Computed values

[DFT-PBEsol] TiWO4 (I-4m2): density of states within about 0.2 eV of the Fermi level = 0.309 states/eV per atom
[optB86b-vdW] SrZnTaO4 (I4mm): density of states within about 0.2 eV of the Fermi level = 0.325 states/eV per atom
[r2SCAN+rVV10] FeS (P4/nmm), under biaxial strain of +0.8% in the (001) plane: density of states within about 0.2 eV of the Fermi level = 0.475 states/eV per atom, mean Fermi velocity = 3.385 10⁵ m/s
[optB88-vdW] Bi (P4/nmm), at 1 GPa: density of states within about 0.2 eV of the Fermi level = 0.589 states/eV per atom
[revPBE] B2 SiCo: density of states within about 0.2 eV of the Fermi level = 0.803 states/eV per atom, mean Fermi velocity = 2.547 10⁵ m/s, spin polarisation near the Fermi level = -58.27 %, largest spin moment on one atom = 0.648 μB
[DFT-PBEsol] HfSnS4 (Cmmm), under biaxial strain of -1.6% in the (001) plane: density of states within about 0.2 eV of the Fermi level = 0.089 states/eV per atom, energy relative to the unstrained cell = 4.812 meV/atom, mean in-plane stress, positive in tension = -2.096 GPa
[DFT-r2SCAN] TiNb2TaC4 (P2/m), under biaxial strain of +1.6% in the (010) plane: density of states within about 0.2 eV of the Fermi level = 0.331 states/eV per atom, energy relative to the unstrained cell = 10.99 meV/atom, mean in-plane stress, positive in tension = 9.899 GPa
[DFT-PBEsol] Ca2FeMoBi4 (P-4m2), at 3 GPa: density of states within about 0.2 eV of the Fermi level = 0.671 states/eV per atom, spin polarisation near the Fermi level = -16.95 %, largest spin moment on one atom = 2.557 μB
[DFT-PBE] alpha-Ce3Al: density of states within about 0.2 eV of the Fermi level = 3.354 states/eV per atom, spin polarisation near the Fermi level = 32.39 %, largest spin moment on one atom = 0.438 μB
[r2SCAN+D3(BJ)] InBP2 (P3m1), in the GaBP2 lattice: density of states within about 0.2 eV of the Fermi level = 0.135 states/eV per atom
[rVV10] GeGa2Te4 (R3m) (remark: doubtful): density of states within about 0.2 eV of the Fermi level = 0.300 states/eV per atom
[DFT-r2SCAN] RuCoAl2 (Fm-3m) (remark: doubtful): density of states within about 0.2 eV of the Fermi level = 0.367 states/eV per atom
[DFT-PBE] WReS4, 2D sheet: density of states within about 0.2 eV of the Fermi level = 0.545 states/eV per atom
[DFT-PBEsol] In2CO (R-3m), -2.4% axial strain in the [0001] direction: density of states within about 0.2 eV of the Fermi level = 0.187 states/eV per atom, mean Fermi velocity = 4.844 10⁵ m/s
[MS2] CsCl-type ZrRu, at 5 GPa: density of states within about 0.2 eV of the Fermi level = 0.272 states/eV per atom, mean Fermi velocity = 7.265 10⁵ m/s
[WC] RuCoB2 (P2_1/m): density of states within about 0.2 eV of the Fermi level = 0.529 states/eV per atom
[DFT-PBEsol] WTiSe3Te, 2D sheet, isotropic in-plane strain of -1.5%: density of states within about 0.2 eV of the Fermi level = 0.571 states/eV per atom
[DFT-r2SCAN] RuTi2 (Fm-3m): density of states within about 0.2 eV of the Fermi level = 1.363 states/eV per atom
[rev-vdW-DF2] ordered Hf0.25Zr0.75Si (Pm), in the HfTi3Si4 lattice: density of states within about 0.2 eV of the Fermi level = 0.219 states/eV per atom
[DFT-PBEsol] LiAg2Al (Fm-3m): density of states within about 0.2 eV of the Fermi level = 0.268 states/eV per atom, mean Fermi velocity = 12.22 10⁵ m/s, Drude plasma energy (mean over directions) = 8.424 eV, resistivity times mean free path, ρλ (mean over directions) = 8.636 10⁻¹⁶ Ω m²
[DFT-PBEsol] RhCo (P3m1): density of states within about 0.2 eV of the Fermi level = 1.255 states/eV per atom, mean Fermi velocity = 3.029 10⁵ m/s, spin polarisation near the Fermi level = -9.95 %, largest spin moment on one atom = 1.638 μB
[DFT (LDA)] Cu6AlSi (Pmm2): density of states within about 0.2 eV of the Fermi level = 0.262 states/eV per atom
[PBE+D3(BJ)] TaWSSe3 (P3m1), -4.5% uniaxial strain along [11-20], other dimensions held: density of states within about 0.2 eV of the Fermi level = 0.501 states/eV per atom, energy relative to the unstrained cell = 25.93 meV/atom, uniaxial stress, positive in tension = -9.002 GPa
[DFT (LDA)] AlBNAs (P3m1): density of states within about 0.2 eV of the Fermi level = 0.119 states/eV per atom